formula & space group & theory & theoretical DD-RSH-CAM minimum direct gap minus fundamental gap [eV] \\
\hline
In(SH)S & Pmn21 & DD-RSH-CAM with spin-orbit coupling & 0.07 \\